We ran DFT-r2SCAN on PdTeI (P4₂/mmc) and found that its resistivity at 300 K is 69.0 μΩ cm. We ran DFT-r2SCAN on YPd₂Si₂ (yttrium palladium silicide) (I4/mmm) and found that its resistivity at 300 K is 14.0 μΩ cm.